Computed values

* hydrogenated amorphous silicon-carbon alloy (a-SiC:H) with 42 at.% H (model composition Si₄₀C₄₄H₆₀), one NH3 molecule, at rest in the deepest energy well of a single cell, centered 2.42 Å from the closest atom of the undisturbed matrix, with a closest H–H contact of 1.77 Å: r2SCAN+rVV10 (remark: the glass is a bond-switching model) q_Bader(molecule) -0.01 e, maximum intramolecular bond distance 1.020 angstrom, maximum host-atom displacement 0.32 angstrom, energy cost of deforming the glass 0.03 eV
* amorphous SiBCN containing 8 atomic percent hydrogen (modeled as Si₂₈B₂₄N₅₄C₈H₁₀), one H2O molecule, at rest in the lowest-energy site of one cell, centered 1.9 Å from the nearest atom of the pristine glass, shortest contact O–B 1.61 Å: r2SCAN+rVV10 (remark: the glass is a bond-switching model; for the intact gas, which may also react with the glass) q_Bader(molecule) -0.06 e, maximum intramolecular bond distance 1.003 angstrom, maximum host-atom displacement 0.62 angstrom, energy cost of deforming the glass 0.92 eV
* porous OSG (SiCOH) network of composition Si₂₇C₁₈O₄₅H₅₄ with three Si atoms for every two methyl groups, one CH4 molecule, at rest in the deepest energy well of a single cell, centered 2.91 Å from the closest atom of the undisturbed matrix, with a closest H–H contact of 2.51 Å: r2SCAN+rVV10 (remark: the glass is a bond-switching model) q_Bader(molecule) 0.00 e, maximum intramolecular bond distance 1.092 angstrom, maximum host-atom displacement 0.13 angstrom, energy cost of deforming the glass 0.01 eV
* SiO₂ (amorphous), one H2O molecule, at rest in the lowest-energy site of one cell, centered 2.82 Å from the nearest atom of the pristine glass, shortest contact H–O 2.39 Å: r2SCAN+rVV10 (remark: a learned potential made the glass) q_Bader(molecule) 0.00 e, maximum intramolecular bond distance 0.969 angstrom, maximum host-atom displacement 0.31 angstrom, energy cost of deforming the glass 0.05 eV